DFT results

Within DD-r2SCANH with spin-orbit coupling, α-BBO (BBO) is found to have a calculated bandgap of 8.31 eV. In the lab, BaB2O4 (β, R3c) shows a band gap of 6.2 eV (single crystal, 298 K, direct).
NaNdS2 in R-3m, rhombohedral was studied in HSE06 (remark: 4f levels left out), where its calculated Eg (direct) equals 3.72 eV.
lithium iron(III) pyrophosphate (LiFeP2O7) in C2, monoclinic was studied in r2SCAN+U, where its net magnetization equals 0.00 Bohr magnetons per atom.
MnVO3-I (double counting: following, kelvin: 600) was studied in PBEsol+DMFT at 600 K, where its proportion of states on the magnetic ions at that gap's poorer edge equals 83 %.